Simulation summary

| crystal | space group | system | theory | remark | result |
|---|---|---|---|---|---|
| zinc blende boron nitride | - | boron antisite on the nitrogen site (BN), charge +1, spin 1/2, about Cs symmetry, nucleus: N with 4 B at 1.55 to 1.57 Å, 2.54 Å from the atom with the most spin, mean of 2 alike | DD-PBE0 on HSE06 geometries | the ground state is unsure | isotropic ¹⁴N hyperfine coupling a 6.94 MHz; axial ¹⁴N hyperfine coupling b (A∥ = a + 2b) 2.50 MHz; quadrupole coupling eQVzz/h of ¹⁴N 0.23 MHz; net spin on the atom (in its Voronoi cell) 0.039 electrons |
| SiO2(101) (α-cristobalite, 4.9 single silanols/nm²) | - | reaction O-W(NtBu)2(NMe2)* → O-WH(NtBu)2* + MeN=CH2 (β-hydride elimination; following O-H* + W(NtBu)2(NMe2)2 → O-W(NtBu)2(NMe2)* + HNMe2; the grafted W is bonded to one O of the surface), 1.63 nm² supercell | HSE06-D3(BJ)//r2SCAN+rVV10 | not checked against measurements | activation barrier 2.49 eV; reverse barrier (from the adsorbed products) 0.70 eV |
| amorphous indium gallium oxide with an atomic In:Ga ratio of 2:1 | - | Ga atom (bonded to 5 O; to 4 O without the defect; 3.33 Å from the defect) at an O vacancy (charge +2; the missing O was bonded to 3 In; nearest metals In at 1.8 Å, In at 2.1 Å, In at 2.5 Å, In at 3.3 Å and Ga at 3.3 Å) | LAK on r2SCAN geometries | such values missed their lab check; a learned potential made the glass; includes a lasting rearrangement of the glass | quadrupole coupling C_Q of ⁷¹Ga -15.3 MHz |
| IrO2 | P42/mnm | Au on Ir's site, rich limits set by the pure elements or spontaneous vacancies, ignoring other compounds | DFT (r2SCAN) | not checked against measurements | solution energy (Ir-rich, Au from bulk Au) 3.68 eV; solution energy (O-rich, Au from bulk Au) 0.83 eV |
| boundary diffusion of Ti in fcc Cu along the Σ11 (113)[1-10] symmetric tilt boundary | - | - | DFT (r2SCAN) | this method missed its lab check | migration barrier of the pair of substitutional Ti and a vacancy on Cu sites (along [1-10]) 0.72 eV; migration barrier of the pair of substitutional Ti and a vacancy on Cu sites (along [33-2]) 1.06 eV |
| elementary step MoF6* → MoF5* + F* on Si-terminated MoSi2(112) (tetragonal phase) at an initial F* coverage of 14.5 nm⁻² | - | surface cell area 1.24 nm² | r2SCAN+rVV10//rev-vdW-DF2 | the same calculation in rev-vdW-DF2 missed its lab check on clean surfaces' barriers; the surface itself rearranges; the layer rearranges into a lower form than its reference; an adsorbed state may be short-lived; it may split as it lands; the layer has a lower arrangement that the search missed; counts from the reactant's rearranged layer; the top may be too high, as its layer is in a higher form than the reactant's; may include a further rebuilding of the surface; no saddle was found on the path; the top lies below the separated reactants or products | energy of the proposed path's top above the separately adsorbed products 0.52 eV |
| OsAl | Pm-3m | dissolved In, rich limits set by the pure elements or spontaneous vacancies, ignoring other compounds | optB86b-vdW on r2SCAN geometries | the same calculation in r2SCAN missed its lab check; this route is in doubt | equilibrium activation energy of diffusion by Os vacancies, from its most stable site (Os-rich) 4.08 eV; equilibrium activation energy of diffusion by Al vacancies, from its most stable site (Os-rich) 6.14 eV; equilibrium activation energy of diffusion by Os vacancies, from its most stable site (Al-rich) 3.34 eV; equilibrium activation energy of diffusion by Al vacancies, from its most stable site (Al-rich) 8.35 eV |
| amorphous InGaZnO4 with 6.9 OH per nm² | - | Sn atom (in C2H7O3Sn; bonded to 3 O, and to 2 O of the surface) of the adsorbed product of the step O-Sn(OMe)3* + H2O → O-Sn(OH)(OMe)2* + MeOH (earlier: Sn(OMe)4 monomer binds at O-H and loses OMe as MeOH), coverage 0.86 per nm² | r2SCAN ΔSCF on r2SCAN+rVV10 geometries | not checked against measurements; one small patch, and a learned potential made the glass; the surface is metastable, as it has a lower form; the product may have lower forms | core-level Sn 3d5/2 binding-energy shift (relative to Sn bonded to 4 O in gaseous Sn(OMe)4) -1.07 eV; initial-state part of the Sn 3d5/2 shift (relative to Sn bonded to 4 O in gaseous Sn(OMe)4) -0.01 eV; final-state (screening) part of the Sn 3d5/2 shift (relative to Sn bonded to 4 O in gaseous Sn(OMe)4) -1.06 eV |
| cubic AlMo3 | No. 223 | niobium diffusion via vacancies, replacing molybdenum, with a molybdenum-site vacancy as its partner | PBEsol on r2SCAN geometries | the same calculation in r2SCAN missed its lab check; an upper bound | activation energy of diffusion at a fixed vacancy concentration 3.45 eV |
| In-Ga-Zn oxide (amorphous, 5:1:6 metal atomic ratio) | - | O atom (bonded to 1 In and 3 Zn at 1.96 to 2.16 Å), defect-free, melt-quenched sample 7 | LAK on r2SCAN geometries | such values missed their lab check; a learned potential made the glass | quadrupole coupling C_Q of ¹⁷O -2.11 MHz |
| (NH2 + H)/AlN(10-10) at a coverage of one NH2 on each surface Al and one H on each surface N | - | reaction N-H* + ZrCl4 → N-ZrCl3* + HCl (first ligand exchange), 0.93 nm² supercell | transition-state theory on rev-vdW-DF2//r2SCAN+rVV10 | r2SCAN+rVV10 missed its lab check on barriers; other bonds change too; the products lie above the transition state | log10 of the rate constant of crossing the barrier in s⁻¹ (from an intermediate, 100 °C) 5.9; log10 of the rate constant of crossing the barrier in s⁻¹ (from an intermediate, 200 °C) 7.2; log10 of the rate constant of crossing the barrier in s⁻¹ (from an intermediate, 300 °C) 8.1; log10 of the rate constant of crossing the barrier in s⁻¹ (from an intermediate, 400 °C) 8.8 |
| tetragonal germania | - | molybdenum dopant on a germanium site (MoGe), charge +1, spin 1/2, about D2h symmetry, nucleus: O with 3 Ge at 1.88 to 1.92 Å, 3.45 Å from the atom with the most spin, mean of 4 alike | r2SCAN on HSE06 geometries | in a test radical the isotropic part was over 25% off the all-electron value | isotropic ¹⁷O hyperfine coupling a -5.35 MHz; axial ¹⁷O hyperfine coupling b (A∥ = a + 2b) -1.07 MHz |
| bixbyite indium(III) oxide | - | rhenium dopant on an indium site (ReIn), In site type: 6 × O at mean 2.19 Å, spin polarization 0 μB at q = +4 and 1 μB at q = +3 | hybrid DFT (HSE06) | the host also self-traps holes; such energies were too low in their lab check | vertical photoionization energy (hole release from charge +4) 1.50 eV |
| cubic yttria | - | aluminum-germanium pair (AlY–GeY), charge 0, spin 1/2, on the Y site with 6 O at a mean 2.28 Å and the Y site with 6 O at a mean 2.28 Å, about C1 symmetry, nucleus: O with 3 Y at 2.17 to 2.25 Å, 2.58 Å from the atom with the most spin | PBEsol on HSE06 geometries | this charge is never the stable one | isotropic ¹⁷O hyperfine coupling a -35.5 MHz; axial ¹⁷O hyperfine coupling b (A∥ = a + 2b) -9.61 MHz; quadrupole coupling eQVzz/h of ¹⁷O -2.00 MHz; net spin on the atom (in its Voronoi cell) 0.078 electrons |
| interstitial Pt impurity in hydrogenated silicon carbonitride dielectric (amorphous SiCN:H, [H] = 39 at.%) | - | EF at midgap | DD-PBE0 on r2SCAN geometries | not checked against measurements; the glass is a bond-switching model | most stable charge state 0.00 e |
| perovskite KTaO3 | - | (110) film at +2% biaxial strain, space group Cmm2, pseudocubic axes a ≤ b, single domain at 0 K and fixed strain | r2SCAN+rVV10 with PBEsol's Born charges and ε∞ | this method missed its lab check; the cell is polar, so this may be a frozen ferroelectric's response; the soft mode is very sensitive to the pseudopotentials | mean static permittivity 153; static permittivity normal to the film 161; static permittivity along a 211; static permittivity along b 211; static permittivity along c 36.2 |
| cubic magnesium oxide (MgO) | No. 225 | nitrogen-vacancy pair (NO–VO), charge 0, spin 1/2, about C2v symmetry, nucleus: O with 6 Mg at 2.06 to 2.14 Å, 3.68 Å from the atom with the most spin, mean of 4 alike | hybrid DFT (HSE06) | - | net p spin on the atom (in its PAW sphere) 0.009 electrons |
| Cu6Sn5 | C2/c | η′-phase structure, axes b < c < a, β = 98°, in shear on (100) along [010], other stresses relaxed | DFT (r2SCAN) | - | strain normal to the plane (at 19% shear strain) 1.9 %; strain normal to the plane (at 21% shear strain) 2.4 %; strain normal to the plane (at 24.5% shear strain) 4.8 % |
| amorphous indium zinc oxide with an atomic In:Zn ratio of 2:1 | - | O atom (bonded to 2 In and 2 Zn; 2.60 Å from the defect) at an O vacancy holding two H (charge 0; as two H on metals; the missing O was bonded to 4 In; nearest metals In at 2.1 Å, In at 2.3 Å, In at 2.4 Å, In at 2.8 Å and Zn at 3.7 Å) | DFT (r2SCAN) | not checked against measurements; a learned potential made the glass; with the core hole its sign may differ | initial-state O 1s binding-energy shift (relative to its element's mean in the defect-free film) 0.04 eV; initial-state O 1s binding-energy shift (relative to the same atom without the defect) 0.31 eV |
| the gas-phase protolysis GaF3 + CH3SH → Ga(CH3S)F2 + HF | - | - | r2SCAN-D4//ωB97X-D3(BJ) | the same calculation in ωB97M-V missed its lab check on activation energies; the saddle lies below the separated products | activation enthalpy at 298 K (from separated reactants, singlet path) -63.0 kJ/mol |
| nitrogen-vacancy–hydrogen complex near the interface of Si3N4-capped polar GaN | - | interface 1, GaN (0001) (Ga face)/amorphous Si3N4, d = 1.2 Å into the Si3N4 | HISS | one site in one model; the passivant doesn't stay bonded at the defect; the same calculation in HSE06 missed its lab check | transition level above valence band of GaN (+2/0) 2.46 eV |
| β-Si3N4(0001) covered with NH2 (6.0 nm⁻²) and NH (6.0 nm⁻²) | - | band of the scissor of NH2 bonded to Si (mixed with the scissor of NH2 bonded to Hf; 3 modes per cell) at the reacting site before the step N-H* + N-Hf(NH2)3* → (N)2Hf(NH2)2* + NH3 (earlier: HfCl4 binds at N-H and loses Cl as HCl, then NH3 replaces the grafted group's Cl with NH2, releasing HCl (three times)), cell area 1.5 nm² | r2SCAN+rVV10 | not checked against measurements | infrared intensity (per cell, field normal to the surface) 66 km/mol |
| interfacial Mo in the Ir(111)/N-TiN(111) coincidence interface (N-terminated TiN) | - | solute coverage 1 atom per 1.02 nm², 16:13 coincidence cell, 13.9° rotation, TiN strained 0.8% and 0.8% | RPBE | the same calculation in r2SCAN missed its lab check; an idealized interface, with no sites tried inside the TiN | Rice-Wang change in the work of separation per solute atom (negative if embrittling) (solute on the TiN fracture surface) 1.17 eV |
| amorphous In-Ga oxide (In:Ga = 1:2) | - | In atom (bonded to 6 O at 2.09 to 2.36 Å), defect-free, quenched sample 8 | LAK on r2SCAN geometries | such values missed their lab check, which had only other elements; a learned potential made the glass | quadrupole coupling C_Q of ¹¹⁵In -177 MHz |
| hexagonal titanium silicon carbide (Ti3SiC2) | No. 194 | magnesium diffusion via vacancies, replacing silicon, with a silicon-site vacancy as its partner | RPBE on r2SCAN geometries | the same calculation in r2SCAN missed its lab check; diffusion in real samples may be far faster | activation energy of diffusion with equilibrium vacancies (against bulk Si) 3.09 eV |
| amorphous Ga-Zn oxide (Ga:Zn = 1:2) | - | O atom (bonded to 2 Ga and 1 Zn; to 1 Ga and 2 Zn without the defect; 3.90 Å from the defect) at an O vacancy (charge +2; the missing O was bonded to 1 Ga and 2 Zn; nearest metals Zn at 1.9 Å, Ga at 2.2 Å, Zn at 2.6 Å, Ga at 3.2 Å and Ga at 3.9 Å) | DFT (r2SCAN) | such values missed their lab check; a learned potential made the glass; includes a lasting rearrangement of the glass | quadrupole coupling C_Q of ¹⁷O 2.67 MHz; field-gradient asymmetry η 0.66 |
| Mo diffusion along the coincidence interface of Rh(111) with O-terminated α-quartz SiO2(0001) | - | matched at 13:4 surface cells, rotated by 13.9°, SiO2 strained by -1.5% and -1.5% | DFT (r2SCAN) | this method missed its lab check; an idealized interface; metastable, as the host can rebuild around the defect; not relaxed in its magnetic state | migration barrier of the Mo interstitial or interstitialcy (along [-101]) 1.87 eV; migration barrier of the Mo interstitial or interstitialcy (along [1-21]) 1.87 eV |
| hydroxylated anatase TiO2(001), with 4.7 terminal OH per nm² | - | O atom (in C6H15O3Ti; bonded to C and Ti; one of 2 alike) of the adsorbed product of the step O-H* + Ti(OEt)4 → O-Ti(OEt)3* + EtOH, coverage 0.78 per nm² | r2SCAN on r2SCAN+rVV10 geometries | the real surface's full reconstruction is left out; the product may have lower forms | Bader charge of O (ground state) -1.11 e; Bader charge of O (with the core hole, counting its charge) -0.68 e; adsorbate's gain of Bader electrons with the core hole (which overstates the charge transfer) 0.26; range of the initial-state O 1s shifts over the like atoms (highest less lowest) 0.18 eV |
| bare Ta(110) surface | - | Cl atom (in ClSi; bonded to Si) of reacted Si2Cl6 (split into ClSi (on Ta), 5 × Cl (on Ta) and Si (on Ta)), θ = 0.81 nm⁻² | PBEsol ΔSCF on r2SCAN+rVV10 geometries | not checked against measurements; other products may be lower | core-level Cl 2p3/2 binding-energy shift (relative to Cl bonded to Si in gaseous Si2Cl6, after adding the adsorbate-free surface's work function) -2.73 eV |
| reaction Al(iPr-amd)I2* → AlI2* + iPr-amd* on Al/Cu-terminated θ-CuAl2(101) | - | iPr-amd: N,N'-diisopropylacetamidinate | rev-vdW-DF2 | this method puts whole depositions too far uphill | reaction energy (each species adsorbed separately) 0.18 eV |
| C2/m β-Ga2O3 with 5.56% I-for-O substitution (3.2×10²¹ dopants per cm³) | - | neutral-dopant supercell, site adjacent to 3 Ga atoms (1 on tetrahedral sites), cell held at the pristine r2SCAN lattice, spin-orbit coupling omitted | DFT (r2SCAN) | not checked against measurements | spectral weight kept by the unfolded band (at the Fermi surface) 64 %; share of the band on I (at the Fermi surface) 2.3 %; share of the band on the replaced atom before doping (at the Fermi surface) 3.3 % |
| AlCl2(H2O)–OAl(OH)2(H2O) + H3O⁺(aq) (Al–O acid hydrolysis, Al2O3 cluster model) | - | microsolvated by 3 additional H2O, c(etchant) = 1 mol/L, bond hydrolysis | r2SCAN-D4/SMD//B3LYP-D4 | this method missed its lab check; includes the metal's uptake of water; the metal may hold too few waters; forms with a further bridge, which can be much lower, were left out | Gibbs energy of the reactant complex relative to the separated reactants (25 °C) -48.7 kJ/mol; Gibbs energy of the transition state relative to the separated reactants (Al-O breaks, 25 °C) -17.0 kJ/mol; Gibbs energy of the product complex relative to the separated reactants (25 °C) -27.3 kJ/mol |